Compound	Case	Functional	Remark	Result
missing N atom at the 180° domain boundary on (10-10) in wurtzite-phase GaN	zigzag inversion domain boundary (IDB*), charge state q = +1, one defect per 99 Å² of wall	r²SCAN+rVV10	not checked against measurements; uncorrected for its images' field, which can attract the wall	trapping energy of the defect at the domain wall, positive if attractive 0.265 eV; abs(E_domain 1 − E_domain 2) of the defect 0.000 eV
H impurity replacing O at the 180° DW on (010) in the polar o-phase (Pca2_1) of HfO2	same tetragonal distortion in both domains, no polar-layer offset, q = +1, defect at nonpolar parent coordinates (0.25, 0.75, 0.25), 3-coordinate O site, 53 Å² of DW per defect	r²SCAN+rVV10	not checked against measurements; uncorrected for its images' field, which can attract the wall	trapping energy of the defect at the domain wall, positive if attractive 0.045 eV; abs(E_domain 1 − E_domain 2) of the defect 0.007 eV
V_O at the 180° (010) domain wall in orthorhombic Pca2_1 Hf0.5Zr0.5O2	with the tetragonal pattern reversed and the polar layers in register, which is locally Pbca, cations ordered in planes that alternate along c, at +1% biaxial strain across the polar axis, charge 0, defect at (0.25, 0.75, 0.25) of the non-polar parent's cell, 3-fold O site, one defect per 53 Å² of wall	LDA on r²SCAN+rVV10 geometries	not checked against measurements	trapping energy of the defect at the domain wall, positive if attractive 0.020 eV; abs(E_domain 1 − E_domain 2) of the defect 0.001 eV
Sc_Al–Sc_Al complex at the 180° (21-30) DW in wurtzite-phase AlN	IDB* with kinks 2.5 u.c. apart, migration step = shift of the existing kinks, q = 0, r1 = (0.333, 0.667, 0), r2 = (-0.667, -0.333, 0) (fractional, nonpolar parent cell), A_wall = 123 Å² per defect	r²SCAN on r²SCAN+rVV10 geometries	not checked against measurements	trapping energy of the defect at the domain wall, positive if attractive 0.048 eV; abs(E_domain 1 − E_domain 2) of the defect 0.000 eV
oxygen substituting for nitrogen at the 180-degree domain wall on (21-30) in wurtzite AlN	IDB*-type boundary kinked every 2½ cells, advancing by displacement of its kinks, defect in the +1 charge state, 123 Å² of wall per defect	r²SCAN on r²SCAN+rVV10 geometries	not checked against measurements; uncorrected for its images' field, which can attract the wall	trapping energy of the defect at the domain wall, positive if attractive 0.142 eV; abs(E_domain 1 − E_domain 2) of the defect 0.000 eV
yttrium substituting for aluminum at the 180-degree domain wall on (10-10) in wurtzite AlN	zigzag inversion domain boundary IDB*, +2% biaxial strain in the basal plane, charge state 0, one defect per 93 Å² of wall area	HSE06 on r²SCAN+rVV10 geometries	not checked against measurements	trapping energy of the defect at the domain wall, positive if attractive 0.155 eV; abs(E_domain 1 − E_domain 2) of the defect 0.000 eV
Zr impurity replacing Hf at the 180° DW on (010) in the polar o-phase (Pca2_1) of HfO2	tetragonal order reversed and polar layers in registry across the DW (local Pbca structure), defect charge 0, site (0, 0, 0) of the nonpolar reference cell, 1 defect/53 Å² of DW	r²SCAN on r²SCAN+rVV10 geometries	not checked against measurements	trapping energy of the defect at the domain wall, positive if attractive 0.001 eV; abs(E_domain 1 − E_domain 2) of the defect 0.000 eV
Y impurity replacing Hf at the 180° DW on (100) in the polar o-phase (Pca2_1) of HfO2	wall without tetragonal-mode reversal or polar-layer shift, one q = -1 defect per 51 Å² of wall, located at (0.5, 0, 0.5) in the non-polar parent cell	LDA on r²SCAN+rVV10 geometries	not checked against measurements; the fixed cell favours places midway through a step; uncorrected for its images' field, which can attract the wall	trapping energy of the defect at the domain wall, positive if attractive 0.032 eV
missing N atom at the 180° domain boundary on (21-30) in wurtzite-phase AlN	IDB*-type boundary kinked every 2½ cells, advancing by displacement of its kinks, defect in the +3 charge state, 123 Å² of wall per defect	HSE06 on r²SCAN+rVV10 geometries	not checked against measurements; uncorrected for its images' field, which can attract the wall	trapping energy of the defect at the domain wall, positive if attractive 0.501 eV; abs(E_domain 1 − E_domain 2) of the defect 0.000 eV
La impurity replacing Hf at the 180° DW on (010) in the polar o-phase (Pca2_1) of HfO2	with the tetragonal pattern kept and the polar layers in register, at -1% biaxial strain across the polar axis, charge -1, defect at (0, 0, 0) of the non-polar parent's cell, one defect per 53 Å² of wall	HSE06 on r²SCAN+rVV10 geometries	not checked against measurements; the wall slides freely from some places; uncorrected for its images' field, which can attract the wall	trapping energy of the defect at the domain wall, positive if attractive 0.241 eV
Hf-site Si at the (011) head-to-tail 90° domain boundary in ferroelectric Pca21 Hf0.5Zr0.5O2	a twin that exchanges b and c, by the operation (a,c,b), cations ordered in planes that alternate along a, charge 0, defect at (0, 0, 0) of the non-polar parent's cell, one defect per 75 Å² of wall	r²SCAN+rVV10	not checked against measurements; the wall slides freely from some places; the wall is held partway through a step, so it depends on the defects' spacing	trapping energy of the defect at the domain wall, positive if attractive 0.566 eV
Yb_Li at the 180° (11-20) DW in R3c-LiNbO3	Y-type wall, q = +2, defect at (0.25, 0.25, 0.25) in the rhombohedral cell of the paraelectric parent, 82 Å² of wall per defect	PBEsol on r²SCAN+rVV10 geometries	not checked against measurements; uncorrected for its images' field, which can attract the wall	trapping energy of the defect at the domain wall, positive if attractive 0.015 eV; abs(E_domain 1 − E_domain 2) of the defect 0.001 eV